Within HSE06 hybrid DFT, BaAlSbSe4 (P2_1/m) is found to have a theoretical bandgap energy of 2.42 eV.

Within HSE06 hybrid DFT, FeSO3 (R-3) is found to have a theoretical bandgap energy of 4.06 eV.

Within HSE06 hybrid DFT, RbAcS2 (R-3m) is found to have a theoretical bandgap energy of 3.75 eV.

KNaEuTaO5 (P4/nmm) was studied in HSE06 hybrid DFT, where its theoretical bandgap energy equals 3.52 eV.